DFT results

- Ge dangling bond (backed by two Ge and one Si) with B in place of the Ge near the interface of SiO2 on relaxed Si0.25Ge0.75(001), z = 0.5 Å into Si₀.₂₅Ge₀.₇₅, with z = 0 at interface 2: r²SCAN (remark: one site in one model; not checked against measurements) passivation reaction energy (negative if exothermic) exchanging atoms with α-rhombohedral B and Ge (Fermi level at mid-gap of Si0.25Ge0.75) 1.12 eV